hybrid DFT (HSE06) run on La on Zr's site in a stack of monoclinic ZrO2(010) between TiN(001) electrodes with 5.5 more O per nm², 2.8 Å from the electrode's outer plane at interface 1, at a site bonded to 7 O, 9.2×10¹³ per cm² (remark: one site in one model; includes a wider rearrangement of the stack; another form of the defect shifts it differently; only its sign was checked against measurements) finished: electron barrier shift (positive for an increase in effective work function) = 0.28 eV
RPBE run on Al3Li in Pm-3m, jump of one host Al atom into a neighboring Al vacancy, 2.83 Å jump with fractional vector 0, 0.5, 0.5 (remark: not checked against measurements) finished: activation barrier for the jump = 0.63 eV
HSE06-D3(BJ)//r2SCAN+rVV10 run on amorphous HfO2 with 6.7 OH/nm², reaction [C2H5O]* + HfCp(NMe2)3 → NMe2* + [C2H5O]Hf(C5H5)(NMe2)2 (HfCp(NMe2)3 = (cyclopentadienyl)tris(dimethylamido)hafnium) at a full inhibitor layer of ethanol (bound by EtOH + OH* → C2H5O* + H2O; 5.9 per nm²), 1.19 nm² periodic slab model (remark: not checked against measurements; one patch of a glass that a learned potential made) finished: ΔE_rxn (separated reactants → separated products) = 0.52 eV
r2SCAN+rVV10 run on Pca2_1 ZrO2 (111) slab in vacuum (5 cation layers), polar axis [001], HCl-covered surfaces (1 HCl/46 Å² each) (remark: not checked against measurements; it may have no barrier to the lower form; sensitive to the arrangement of H; only metastable; the k-mesh can miss a band edge) finished: ionisation potential at the positive polar surface = 5.30 eV, ionisation potential at the negatively polarised face = 7.81 eV, depth of the conduction band minimum below the vacuum level of the positive polar face = 2.60 eV, electron affinity (negative polarization face) = 5.11 eV, calculated energy band gap (counting any surface states) = 2.70 eV
CCSD(T)//PBE0-D3(BJ) run on gas-phase reaction Zn(NH2)2 → Zn(NH2) + NH2 (remark: not checked against measurements) finished: BDE at 298 K = 367.4 kJ/mol
optB88-vdW//rev-vdW-DF2 run on CH2N(CH2)CH2C(CH2)O* dissociation into CH2C(CH2)O* and CH2NCH2* on Cu(111) (remark: not checked against measurements) finished: reaction energy at infinite separation of the adsorbed species = 0.03 eV
RPBE run on SiTa2 in I4/mcm, no. 140, point defect Si_i (remark: the same calculation in r2SCAN missed its lab check on diffusion in compounds; a lower path may exist) finished: in-plane migration energy E_m (⊥ c) = 2.05 eV, sum of defect formation energy and basal-plane migration barrier, stoichiometric crystal at 300 °C = 7.03 eV
r2SCAN+rVV10 run on pristine RuAl(110), W atom (in F4W; bonded to 4 F, and to Ru of the surface) of reacted WF6 (split into F4W (on Al and Ru) and 2 × F (on Al and Ru)), at a coverage of 1.00/nm² (remark: other products may be lower) finished: W-F bond length (min) = 1.84 Å, longest W–F bond = 2.01 Å, adsorbate–substrate bond distance d(W–Ru) = 2.28 Å, height z (z = 0 at the top heavy atom of the adsorbate-free surface) = 2.2 Å
r2SCAN+rVV10 run on NiCl2(10-14), top Ni atom (originally bonded to 5 Cl) carrying 1 NH2 (the surface has 1 Cl fewer), 1.44 nm² cell finished: Bader net atomic charge (NAC) of Ni = 1.12 e, net Bader charge of all ligands = -0.44 e, outward displacement of the Ni atom = -0.02 Å, shortest Ni-surface bond distance, d_min = 2.33 Å, number of remaining Ni–surface bonds = 4
RPBE//rev-vdW-DF2 run on O/Al3Ta(110) adlayer system with atomic O on the Al termination, periodic surface cell of 1.4 square nanometres (remark: not checked against measurements; the surface itself rearranges; lies above a mixture of thinner and denser layers in rev-vdW-DF2; may be far too high, as forms that rebuild the surface were set aside) finished: mean energy of formation per adsorbate from O2(g) at 17.2 per nm² = -3.57 eV
DD-PBE0 on HSE06 geometries run on GaInO4Zn in P2/m, no. 10, V_In-Al_Zn pair, Ga and Zn ordered in rows, charge -1, spin 1/2, on the In site with 6 O at a mean 2.19 Å, about Cs symmetry, nucleus: In with 6 O at 2.10 to 2.28 Å, 2.22 Å from the atom with the most spin, mean of 2 alike (remark: the isotropic part lacks core polarization) finished: isotropic hyperfine coupling constant a_iso for ¹¹⁵In = -77.3 MHz, ¹¹⁵In dipolar hyperfine coupling T (A∥ = A_iso + 2T) = -2.12 MHz
DFT (r2SCAN) run on the Σ11 (113)[1-10] symmetric tilt grain boundary in CsCl-type RhAl (remark: not checked against measurements) finished: GBE = 1.49 J/m², area-normalised excess volume = 0.40 Å
rev-vdW-DF2 on r2SCAN+rVV10 geometries run on single Pt atom adsorbed on a free-standing 1H-MoS2 monolayer containing one substitutional Re at one Mo site (remark: not checked against measurements; the top is a crossing of two electronic states) finished: energy barrier for passing through the monolayer from the landing site = 3.77 eV
DFT (r2SCAN) run on uncovered W(110) substrate, one impact of a neutral 25 eV Cl atom, incident along the normal, on a line that passes 0.87 Å from W at the top and 0.84 Å from W 2.1 Å below the top, slab at 0 K, at the moment of the greatest force on the projectile (remark: not checked against measurements; one trajectory, not a mean) finished: potential energy U, with U = 0 for the slab at rest and the projectile infinitely far away = 13.37 eV
HSE06 on r2SCAN geometries run on Ge-doped InAs (F-43m, 6.25% of In sites substituted, 1.1×10²¹ cm⁻³), non-SOC calculation, ordered array of charge-neutral dopants, undoped r2SCAN+rVV10 cell parameters (remark: not checked against measurements) finished: number of conduction electrons per impurity atom = 1, calculated band gap of the pristine host = 0.382 eV
transition-state theory on optB88-vdW//r2SCAN+rVV10 (no better than guessing on published processes) run on bare Cu(111) versus amorphous SiO2 with 4.1 OH per nm², initial uptake of isopropoxodimethylaluminium after the inhibitor acetylacetone (enol) (100 Pa; a layer with a one-molecule gap in each cell wherever it stays), precursor at 10 Pa (remark: r2SCAN+rVV10 missed its lab check on sticking probabilities; first steps on ideal surfaces, not a film's selectivity; one patch of a glass that a learned potential made; the reference surface relaxed to a lower form; the slab has a lower form; this approach missed its lab check on selectivity; uptake on Cu(111) is rough; uptake on SiO2 may be too high) finished: log10 of the relative uptake rate on Cu(111) versus SiO2 at 150 °C = -0.1, log10 of the relative uptake rate on Cu(111) versus SiO2 at 250 °C = -0.6
LC-ωPBE-D3(BJ)/SMD//B3LYP-D4 run on GeH(GeH3)F-GeH3 + F⁻ reaction in water (Ge-Ge cleavage, Ge cluster model), 3 additional explicit water molecules, 1 M etchant, associative mechanism (remark: this method missed its lab check; the change with temperature is unreliable; ωB97M-V's barriers for Ge and SiGe are far above those from measured etch rates) finished: log10 of the reaction rate per bond in 1/s from the Eyring equation at 80 °C with 1 M etchant = -10.1
DFT (PBEsol) run on perovskite BaTiO3 with 1 Ba vacancy and 1 O vacancy in 8 formula units, lowest arrangement found, stress-free, space group Cm, pseudocubic axes a ≤ b ≤ c (remark: not checked against measurements) finished: lattice parameter a = 3.938 Å, cell length b = 3.938 Å, unit-cell dimension c = 4.070 Å, cell volume divided by the number of formula units = 63.11 Å3, mean interoctahedral B–X–B bond angle = 170.2 °, largest absolute difference between a cell angle and 90° = 0.2 °
CCSD(T) with measured sublimation enthalpies and rev-vdW-DF2's formation energy of the solid run on the reaction Ti(N(CH3)2)4(g) + 3/2 [AlCl3]2(g) + 5/2 H2(g) → Al3Ti(s) + 4 CH3NCH2(g) + 9 HCl(g) finished: ΔH(298 K) of reaction = 15.74 eV
r2SCAN+rVV10//rev-vdW-DF2 run on Co(C2H4)Cl* dissociation into CoCl* and C2H4* on Co(0001) (remark: the same calculation in rev-vdW-DF2 missed its lab check) finished: activation barrier relative to the adsorbed reactant = 0.17 eV
rev-vdW-DF2 run on bare Si(001) slab with the (2×1) reconstruction, band of the rock of SiH3 bonded to C (the higher in wavenumber of 2 such; 2 modes per cell) at the reacting site after the step SiH4(g) → SiH3* + H* (at the two atoms of one dimer (bare Si and bare C)), slab model with a cell area of 2.4 nm² (remark: not checked against measurements; the product may have lower forms) finished: I_IR per cell (E ⊥ surface) = 1.9 km/mol
HISS run on diamond-cubic Ge in Fd-3m, Sn on Ge's site next to interstitial H, net spin 1 μB at charge 0 and 0 μB at charge -1 (remark: one charge is never the lowest (negative U); such values missed their lab check) finished: relaxation energy in charge state 0, from the equilibrium geometry of charge state -1 = 0.12 eV, Huang–Rhys S of the final charge state 0 after a vertical transition at the geometry of charge state -1 = 9.1, effective phonon energy ħΩ in charge state 0, along the 0/-1 configuration coordinate = 13 meV, relaxation energy in charge state -1, from the equilibrium geometry of charge state 0 = 0.13 eV, Huang–Rhys S of the final charge state -1 after a vertical transition at the geometry of charge state 0 = 9.6, effective phonon energy ħΩ in charge state -1, along the 0/-1 configuration coordinate = 14 meV
rev-vdW-DF2 run on V(C5H5)2 (solid), molecular crystal, space group P21/c, Z = 2 in the primitive cell (remark: this method missed its lab check on differences between like compounds; probably too high, as the crystal has no thermal expansion or disorder; a very soft mode may overstate the entropy and pressure) finished: ΔS_sub(298 K, 1 bar) = 179 J/(mol K)
r2SCAN-D4//PBE0-D3(BJ) run on gas-phase reaction SbH2(OtBu) → SbH2(OH) + Me2C=CH2 (remark: not checked against measurements) finished: molar enthalpy of reaction, Δ_rH_m, at 298 K = 61.9 kJ/mol